Simulation summary

- reaction Rh(cod)(Cp)* + H* → Rh(cod)* + CpH* on Rh(111), cod: 1,5-cyclooctadiene: optB88-vdW//rev-vdW-DF2 (remark: this method puts whole depositions too far uphill) reaction energy with each species adsorbed separately -1.56 eV
- SiO2 (amorphous, dried, strained exposed Si, 1.4 free OH/nm²), reaction SiCl4 → SiCl3* + Cl*, 1.45 nm² cell: ωB97M-V//r2SCAN+rVV10 (remark: not checked against measurements; one patch of a glass that a learned potential made; the slab has a lower form) reaction energy before product desorption, relative to the separated reactants -3.32 eV
- Cl/Si(100)-(2×1) with Cl-Si-Si-Cl dimers, etch step (*Si)2(*SiCl)Si• + CF3I(g) → (*Si)2(*SiCl)SiI + CF3(g) (the dangling bond taking I from CF3I), 1.18 nm² cell: HSE06-D3(BJ)//r2SCAN+rVV10 (remark: not checked against measurements) energy of the separated products relative to the separated reactants -0.73 eV, E(adsorbed products) − E(separated reactants) -0.84 eV, E_des of the gaseous product 0.11 eV
- OH-terminated amorphous Ta2O5 (4.7 OH nm⁻²), reaction OH* + EtOH → OEt* + H2O (EtOH = ethanol), 1.27 nm² cell: optB88-vdW//r2SCAN+rVV10 (remark: not checked against measurements; one patch of a glass that a learned potential made; the slab has a lower form) reaction energy before product desorption, relative to the separated reactants -0.99 eV, energy of the separated products relative to the separated reactants -0.37 eV, energy of desorption of the volatile product 0.61 eV
- the reaction chain-C6* → CCCCC* + C* on Ni/Si-terminated NiSi(111), chain-C6: a chain of bare carbon atoms: RPBE//rev-vdW-DF2 (remark: not checked against measurements; the surface itself rearranges) reaction energy with each species adsorbed separately -0.11 eV
- hydrogenated amorphous silicon carbonitride (SiCN:H) with 21% H (modelled as Si46N32C26H28), reaction Si-H + NH3 → Si-NH2 + H2 of one molecule with one Si-H bond, lowest found in a search over such bonds: r2SCAN+rVV10 (remark: this method missed its lab check on reaction energies; the glass is a bond-switching model; this glass's gap and easiest reactions may be those of defects) ΔEr (free gas + empty glass → reacted glass + free gaseous byproduct, < 0 if favorable) -0.87 eV
- bare TiN(100), reaction Ru(dmbd)(CO)3 → Ru(dmbd)(CO)2* + CO* (Ru(dmbd)(CO)3 = tricarbonyl(2,3-dimethylbutadiene)ruthenium) at a full inhibitor layer of acetic acid (bound by AcOH → C2H3O2* + ½ H2; 5.6 per nm²), less one molecule per cell,, 1.78 nm² cell: optB88-vdW//r2SCAN+rVV10 (remark: not checked against measurements; its electronic state is in doubt) reaction energy before product desorption, relative to the separated reactants -0.16 eV
- surface reaction CH3C(CH2)C(CH2)(CH3)O(ads) + O(ads) → CH3C(CH)C(CH2)(CH3)O(ads) + OH(ads) on Ru(0001): rev-vdW-DF2 (remark: not checked against measurements) reaction energy with each species adsorbed separately 0.41 eV
- the reaction AlCpCl2* → AlCpCl* + Cl* on Al/Ir-terminated IrAl(110): RPBE//rev-vdW-DF2 (remark: this method puts whole depositions too far uphill) reaction energy with each species adsorbed separately -0.01 eV
- the reaction Al(C2H5)3Cl* → Al(C2H5)3* + Cl* on Al/Rh-terminated RhAl(110): RPBE//rev-vdW-DF2 (remark: this method puts whole depositions too far uphill) reaction energy with each species adsorbed separately -0.23 eV
- OH-terminated amorphous Al2O3 (7.2 OH nm⁻²), reaction O-H* + SiMe3(OMe) → O-SiMe3* + MeOH (SiMe3(OMe) = methoxytrimethylsilane), 1.11 nm² cell: HSE06-D3(BJ)//r2SCAN+rVV10 (remark: not checked against measurements; one patch of a glass that a learned potential made; the slab has a lower form) reaction energy before product desorption, relative to the separated reactants -0.65 eV, energy of the separated products relative to the separated reactants 0.00 eV, reaction energy from the separated reactants to the separated products, with the surface annealed -0.11 eV, energy of desorption of the volatile product 0.66 eV
- splitting of chemisorbed SiCl2I into adsorbed SiCl2 and an iodine adatom on Si-terminated MoSi2(112) with the tetragonal structure: optB88-vdW//rev-vdW-DF2 (remark: not checked against measurements) reaction energy with each species adsorbed separately -0.34 eV
- hydroxylated monoclinic ZrO2(-111), with 4.5 bridging OH per nm², reaction O-H* + MoOF4 → O-MoF4(OH)*, 1.33 nm² cell: HSE06-D3(BJ)//r2SCAN+rVV10 (remark: not checked against measurements; other bonds change too) reaction energy before product desorption, relative to the separated reactants -2.69 eV
- CH2NH(ads) → CH2(ads) + NH(ads) on NiSi2(111) with Si termination: optB88-vdW//rev-vdW-DF2 (remark: not checked against measurements) reaction energy with each species adsorbed separately 0.44 eV
- non-crystalline Si3N4 with 4.3 surface NH2 and 4.3 surface NH per square nanometer, reaction [C2F3O2]* + Hf(NMe2)4 → NMe2* + [C2F3O2]Hf(NMe2)3 (Hf(NMe2)4 = tetrakis(dimethylamido)hafnium) at a full inhibitor layer of CF3COOH (bound by CF3COOH + NH2* → C2O2F3* + NH3; 3.4 per nm²), 1.16 nm² cell: ωB97M-V//r2SCAN+rVV10 (remark: not checked against measurements; its edge-sharing tetrahedra may be unusually reactive; one patch of a glass that a learned potential made; the slab has a lower form) reaction energy before product desorption, relative to the separated reactants -1.51 eV, energy of the separated products relative to the separated reactants -0.96 eV
- hydrogenated amorphous silicon carbon nitride (SiCN:H) with 39 at.% H (model composition Si36N22C28H54), reaction Si-CH3 + NH3 → Si-NH2 + CH4 of one molecule with one Si-CH3 bond, at one 1.85 Å bond picked for a low product, with the attacked Si bonded to 2 N and 2 C, and the leaving C to 3 H and 1 Si at angles of 108°, 110° and 114° to the bond: r2SCAN on r2SCAN+rVV10 geometries (remark: the same calculation in r2SCAN+rVV10 missed its lab check on reaction energies; the glass is a bond-switching model) ΔEr (free gas + empty glass → reacted glass + free gaseous byproduct, < 0 if favorable) -1.06 eV
- formation of Al(CH3CH(CH2)CH3)3Cl* and TiCl3* from Al(CH3CH(CH2)CH3)3* and TiCl4* on the Al termination of Al3Ti(110): RPBE//rev-vdW-DF2 (remark: this method puts whole depositions too far uphill) reaction energy with each species adsorbed separately -0.07 eV
- reaction cyclo[C(CH3)(SiH)CHCHCHCH]* → (MeCp)* + SiH* on Sc/Si-terminated ScSi(010) (axes c < a < b): optB88-vdW//rev-vdW-DF2 (remark: not checked against measurements; the program warned about an electronic state) reaction energy with each species adsorbed separately -1.62 eV
- elementary step Mo(NH3)Cl2* → Mo(NH3)Cl* + Cl* on β-Mo2N(001) (Mo/N termination): r2SCAN+rVV10//rev-vdW-DF2 (remark: this method puts whole depositions too far uphill) reaction energy with each species adsorbed separately 0.44 eV
- clean strained-Si (001) surface (2×1, −1.5% in-plane strain), reaction S (adatom) + Si (top layer) → S (top layer) + Si (adatom) (an adatom's exchange into the top layer), 2.29 nm² cell: r2SCAN+rVV10 (remark: not checked against measurements; a bare dimer is flat rather than buckled in some state) energy change of the reaction 0.91 eV, energy of reaction to the product, lowest-energy site found 0.60 eV
- loss of one F atom from adsorbed SiF3CH3 to the surface, forming SiF2CH3* and F*, on Si-terminated CoSi2(111): r2SCAN+rVV10//rev-vdW-DF2 (remark: not checked against measurements) reaction energy with each species adsorbed separately -0.28 eV
- the reaction Al(acac)Cl2* → AlCl2* + acac* on Al-terminated θ-CuAl2(001), acac: acetylacetonate: rev-vdW-DF2 (remark: this method puts whole depositions too far uphill; an adsorbate has partly split; the surface itself rearranges) reaction energy with each species adsorbed separately 0.35 eV
- reaction P2* → 2 P* on Ni-terminated δ-Ni2Si(100) (axes b < a < c): optB88-vdW//rev-vdW-DF2 (remark: not checked against measurements; the surface itself rearranges) reaction energy with each species adsorbed separately -0.57 eV
- surface-fluorinated monoclinic HfO2(-111) (F coverage: 18.3 atoms/nm²), ligand transfer F* + AlCl(CH3)2 → CH3* + AlFCl(CH3), which hands CH3 to a top Hf atom (originally bonded to 5 F and 3 O; already with 2 CH3 in place of as many F), 1.31 nm² cell: HSE06-D3(BJ)//r2SCAN+rVV10 (remark: not checked against measurements; a surface atom is also pulled from its site; the starting surface has a lower form; the surface is metastable, as it has a lower form) net reaction energy including product desorption, relative to the separated reactants 0.93 eV, reaction energy to the adsorbed products, referenced to the separated reactants, excluding desorption -1.29 eV, E_des(product) 2.22 eV
- the reaction CH2CNHCH* → CH2CNHC* + H* on Co(0001): optB88-vdW//rev-vdW-DF2 (remark: not checked against measurements) reaction energy with each species adsorbed separately 0.02 eV
- reaction W(cyclo[CCHCHCHCH])(Cp)* → W(Cp)* + cyclo[CCHCHCHCH]* on W(110): rev-vdW-DF2 (remark: this method puts whole depositions too far uphill) reaction energy with each species adsorbed separately 0.56 eV
- the reaction RuH2(PF3)2* → RuH(PF3)2* + H* on Al-terminated RuAl(100): rev-vdW-DF2 (remark: this method puts whole depositions too far uphill) reaction energy with each species adsorbed separately 0.63 eV
- clean C54-TiSi2(001), reaction Ru(acac)2(CO)2 → Ru(acac)(CO)2* + acac* (with further changes of bonds; Ru(acac)2(CO)2 = bis(acetylacetonato)dicarbonylruthenium), 1.57 nm² cell: RPBE//r2SCAN+rVV10 (remark: not checked against measurements; other bonds change too; the slab has a lower form) reaction energy before product desorption, relative to the separated reactants -1.08 eV
- Al–I bond cleavage in Al(N(CH3)2)3I* to give Al(N(CH3)2)3* and I* on the Al-terminated (110) surface of Al3Ta: r2SCAN+rVV10//rev-vdW-DF2 (remark: this method puts whole depositions too far uphill) reaction energy with each species adsorbed separately -0.62 eV
- COOH* fragmentation step giving CO* + OH* on an Mo(111) slab: optB88-vdW//rev-vdW-DF2 (remark: not checked against measurements) reaction energy with each species adsorbed separately -1.01 eV
- Rh(CH2CHCH2)(CH2CHCH)* → Rh(CH2CHCH2)* + CH2CHCH* over the Si-terminated (011) facet of RhSi (MnP-type structure, b < a < c): RPBE//rev-vdW-DF2 (remark: this method puts whole depositions too far uphill) reaction energy with each species adsorbed separately -0.56 eV
- formation of Al(N(CH3)2)3Cl* and TiCl3* from Al(N(CH3)2)3* and TiCl4* on the Al termination of γ-TiAl(110): rev-vdW-DF2 (remark: this method puts whole depositions too far uphill) reaction energy with each species adsorbed separately 0.35 eV